Calculations on orthorhombic HgZnCaF₆ (Imm2) with HSE yield a calculated electronic band gap of 4.61 eV.

With GGA-PBEsol, we obtain for tetragonal RhPtW (P4/nmm) (lattice parameters set to WPtCu values) a calculated electronic band gap of 0.00 eV.

Calculations on rhombohedral CdK₄AsP (R3m) with LDA yield a calculated electronic band gap of 0.77 eV.

Calculations on tetragonal VW₂Si₂ (P4/mbm) with HSE yield a calculated electronic band gap of 0.00 eV.

With r²SCAN, we obtain for orthorhombic CoFeMn₂Ba₂P₄ (C222) (under 3 GPa pressure) a calculated electronic band gap of 0.00 eV.

With PBEsol+D3(BJ), we obtain for rhombohedral Al₄InN₂As₃ (R3m) a calculated electronic band gap of 0.00 eV.

With DSH, we obtain for tetragonal WO3 (P4/ncc) (-1.5% uniaxial strain along [110]) a calculated electronic band gap of 3.10 eV. As measured, WO3 (P21/c) has a band gap of 2.8 eV (n-type).

Calculations on trigonal BaP₂O₆ (barium metaphosphate) (P3̄1m) with r²SCAN yield a calculated electronic band gap of 5.50 eV.

With AM05, we obtain for L10 manganese aluminum a calculated electronic band gap of 0.00 eV.

Calculations on tetragonal Al₂Y₄O (I4/mmm) (lattice parameters set to Y₄In₂O values) with HSE yield a calculated electronic band gap of 0.00 eV.

Calculations on hexagonal Zn₂AuAgZr₂ (P6̄m2) (under 7.5 GPa pressure) with WC yield a calculated electronic band gap of 0.00 eV.

Calculations on cubic FeCrTa₂ (Fm3̄m) (under biaxial strain of +3% in the (001) plane, other dimensions fixed) with HSE yield a calculated electronic band gap of 0.00 eV.

With HSE, we obtain for tetragonal PbLi₂GeS₄ (I4̄2m) a calculated electronic band gap of 3.08 eV. In experiments on PbLi2GeS4 (I-42m), the band gap is 2.41 eV (tetragonal).

With HLE17, we obtain for Ba6SeSTe4 (C2/m) a calculated electronic band gap of 2.52 eV.

With optB88-vdW, we obtain for rhombohedral ordered MgS₀.₅Se₀.₅ (R3̄m) (biaxially strained by -1% in the (0001) plane) a calculated electronic band gap of 2.02 eV.

Calculations on rhombohedral AlScNAs (R3m) with HSE yield a calculated electronic band gap of 0.00 eV.

Calculations on rhombohedral Cu₂RhBa₂ (R3̄m) with SOGGA yield a calculated electronic band gap of 0.00 eV.

Calculations on monoclinic Sn₂Sr₃Li₄N₆ (C2/m) with r²SCAN yield a calculated electronic band gap of 1.88 eV.

With evGW0@r2SCAN, we obtain for FeRu3Ga12 (Amm2) (+3.6% biaxial strain in the (001) plane) a calculated electronic band gap of 0.22 eV.

With TASK, we obtain for tetragonal ordered K₂.₅Rb₀.₅TeF (I4/mmm) a calculated electronic band gap of 5.14 eV.

Calculations on Ag2CdPbO4 (I-42m) with TASK yield a calculated electronic band gap of 0.00 eV.

Calculations on monoclinic TaCa₂O₃ (C2/m) with TASK (remark: doubtful: a missing or small moment may come from starting with too little spin, or none) yield a calculated electronic band gap of 0.00 eV.

With M06-SX, we obtain for rhombohedral InCsCl₂ (R3̄m) (lattice parameters set to CsInBr₂ values) a calculated electronic band gap of 3.89 eV.

With r2SCAN+D3(BJ), we obtain for monoclinic In₃Se₂S₂ (C2/m) (biaxially strained by -3% in the (001) plane) a calculated electronic band gap of 0.00 eV.